Computed values

We ran PBEsol on Ti2Au2CuZnAl2 (P-4m2) and found that its DOS within ~0.2 eV of EF is 0.687 states/eV per atom. When TiO2 (#59) is calculated with PBEsol (remark: without LO-TO splitting), the ω_max(Γ) is 697 cm-1. In experiments on TiO2 (rutile, P42/mnm), the highest zone-centre phonon is 826 cm⁻¹ (Raman-active B2g mode). We ran r2SCAN on BeCdO2 (#31) (remark: without LO-TO splitting) and found that its ω_max(Γ) is 848 cm-1. When BSi2As (I-42d) (+0.75% biaxial strain in the (001) plane) is calculated with PBEsol, the strain energy is 1.198 meV/atom and the mean in-plane normal stress in the tension-positive convention is 1.587 GPa. We ran HSE06 on Sr2ScTaO6 (P4/mmm) (on the lattice of Ba2ScTaO6) (remark: without LO-TO splitting) and found that its ω_max(Γ) is 807 cm-1. We ran PBEsol on Cu2SnSb (#160) and found that its frequency of the lowest Γ-point optical mode (negative values denote imaginary frequencies) is 90.73 cm-1, its 300 K lattice-scattering resistivity in the basal plane is 15.90 μΩ·cm, its c-axis resistivity due to electron-phonon scattering at 300 K is 14.27 μΩ·cm, its λ is 0.755 and its electron mean free path at 300 K is 6.367 nm. We ran PET-MAD-S 1.6+D3(BJ) (machine-learned potential) on BeZnSnSiAs4 (I-4) and found that its average volume per atom is 22 A^3/atom. When Ag2TeI4 (#87) (biaxially strained by +0.8% in the (100) plane) is calculated with HSE06, the average volume per atom is 40 A^3/atom.